Computed values

foordite tin niobate, -4.5% biaxial strain in the (001) plane; CHGNet 0.3.0 (machine-learned potential); E_strain: 22.48 meV atom⁻¹; average in-plane normal stress (+ tensile, − compressive): -6.138 GPa
Te2SeSO8 [Cm], +3% biaxial strain in the (010) plane, other dimensions held; r2SCAN meta-GGA; E_strain: 5.280 meV atom⁻¹; average in-plane normal stress (+ tensile, − compressive): 1.671 GPa
Ga3AlN4 [P3m1], +2.4% biaxial strain in the (0001) plane; DFT-LDA; E_strain: 16.76 meV atom⁻¹; average in-plane normal stress (+ tensile, − compressive): 10.15 GPa
chalcopyrite silver indium diselenide, +1% biaxial strain in the (110) plane; AM05; E_strain: 1.273 meV atom⁻¹; average in-plane normal stress (+ tensile, − compressive): 0.763 GPa
AuCuF6 [R-3], +4.5% shear strain between [0001] and [11-20]; r2SCAN+SOC; E_strain: 2.614 meV atom⁻¹; τ: 1.352 GPa
Si4GeSn3 [Cmm2], +3% biaxial strain in the (001) plane; HSE06 hybrid DFT; E_strain: 16.60 meV atom⁻¹; average in-plane normal stress (+ tensile, − compressive): 3.368 GPa
GeSiO4 [Cmmm], +1.6% biaxial strain in the (010) plane; r2SCAN meta-GGA; E_strain: 10.21 meV atom⁻¹; average in-plane normal stress (+ tensile, − compressive): 12.25 GPa
ZrTe (zirconium monotelluride) [P4/nmm], +2.4% biaxial strain in the (001) plane; DFT-LDA; E_strain: 15.27 meV atom⁻¹; average in-plane normal stress (+ tensile, − compressive): 4.266 GPa
LiO (lithium peroxide) [P-62m], +1% uniaxial strain along [1-100]; r2SCAN meta-GGA; E_strain: 0.253 meV atom⁻¹; stress along the uniaxial loading direction (positive for tension): 1.747 GPa
RbAuC2 [P4/mmm], -4.5% uniaxial strain along [001]; WC; E_strain: 80.94 meV atom⁻¹; stress along the uniaxial loading direction (positive for tension): -24.31 GPa
AgSnGaF6 [P3], -1.5% biaxial strain in the (0001) plane; DFT (PBEsol); E_strain: 1.817 meV atom⁻¹; average in-plane normal stress (+ tensile, − compressive): -1.417 GPa
LiAg3I4 [I-42m], +3% biaxial strain in the (001) plane, other dimensions held; GFN1-xTB (tight binding); E_strain: 14.11 meV atom⁻¹; average in-plane normal stress (+ tensile, − compressive): 2.063 GPa
Zr4CdGa [I422], +1% uniaxial strain along [110]; MACE-MPA-0 (machine-learned potential); E_strain: 0.461 meV atom⁻¹; stress along the uniaxial loading direction (positive for tension): 0.681 GPa
MgCdO2 [R-3m], +1% biaxial strain in the (0001) plane; DFT-LDA; E_strain: 2.011 meV atom⁻¹; average in-plane normal stress (+ tensile, − compressive): 2.926 GPa
Sr3Ca3SnS8 [R-3m], +1.5% uniaxial strain along [11-20]; r2SCAN meta-GGA; E_strain: 1.326 meV atom⁻¹; stress along the uniaxial loading direction (positive for tension): 1.069 GPa
LaLuO3 (lanthanum lutetium oxide) [Pnma], +1% uniaxial strain along [100]; r2SCAN meta-GGA; E_strain: 0.901 meV atom⁻¹; stress along the uniaxial loading direction (positive for tension): 1.978 GPa
SrCu2O2 [I4_1/amd], -1.6% uniaxial strain along [110]; CHGNet 0.3.0 (machine-learned potential); E_strain: 0.667 meV atom⁻¹; stress along the uniaxial loading direction (positive for tension): -0.849 GPa
AgSn2 [Fm-3m], +0.8% biaxial strain in the (111) plane; MS-B86bl; E_strain: 1.436 meV atom⁻¹; average in-plane normal stress (+ tensile, − compressive): 0.124 GPa
α-germanium monoselenide, +1% uniaxial strain along [010], other dimensions held; DFT-LDA; E_strain: 0.706 meV atom⁻¹; stress along the uniaxial loading direction (positive for tension): 1.030 GPa
BaSiN2 [I-42d], +1.6% biaxial strain in the (110) plane; BLYP; E_strain: 3.380 meV atom⁻¹; average in-plane normal stress (+ tensile, − compressive): 2.167 GPa
ilmenite-type zinc metatitanate [R-3], +0.75% uniaxial strain along [0001]; PET-OMat-S+D3(BJ) (machine-learned potential); E_strain: 0.354 meV atom⁻¹; stress along the uniaxial loading direction (positive for tension): 1.395 GPa
TaTe4 (tantalum tetratelluride) [P4/mcc], +1.6% uniaxial strain along [001]; DFT-LDA; E_strain: 1.876 meV atom⁻¹; stress along the uniaxial loading direction (positive for tension): 1.552 GPa
delafossite YCuO2 [R-3m], +3% shear strain between [11-20] and [1-100]; PET-OMat-S+D3(BJ) (machine-learned potential); E_strain: 3.042 meV atom⁻¹; τ: 2.025 GPa
wakefieldite (yttrium orthovanadate), -1.5% biaxial strain in the (001) plane; CHGNet 0.3.0 (machine-learned potential); E_strain: 3.845 meV atom⁻¹; average in-plane normal stress (+ tensile, − compressive): -3.121 GPa